First-principles data

the reaction chd* → cyclo[CH2CHCHCHCHCH]* + H* on Mo(110) precovered with 5.3 Br per nm² (1.12 nm² cell, chd: 1,3-cyclohexadiene) was studied in rev-vdW-DF2 (remark: this method missed its lab check on clean surfaces' barriers; the layer rearranges into a higher form than its reference, and a lower one may exist), where its activation barrier relative to the adsorbed reactant equals 0.23 eV and its ΔΔE_TS (covered − clean, each vs. gas phase) equals 1.25 eV.

Within RPBE//rev-vdW-DF2, the surface reaction RhF$_6$_ads → RhF$_5$_ads + F_ads on Rh(111) with 9.9 × 10¹⁴ cm⁻² of preadsorbed H (1.01 nm² cell) is found to have an activation barrier relative to the adsorbed reactant of 0.69 eV.

the surface reaction CH$_3$CH$_2$OH_ads → CH$_2$CH$_2$OH_ads + H_ads on Ru(0001) with 11.8 × 10¹⁴ cm⁻² of preadsorbed F (1.02 nm² cell) was studied in r2SCAN+rVV10//rev-vdW-DF2 (remark: the same calculation in rev-vdW-DF2 missed its lab check on clean surfaces' barriers; the barrier may be too high, as the path starts above the reactants' lowest state), where its activation barrier relative to the adsorbed reactant equals 1.56 eV, its E$_{TS}$ − E(separately adsorbed products) equals 0.11 eV and its ΔΔE_TS (covered − clean, each vs. gas phase) equals 0.36 eV.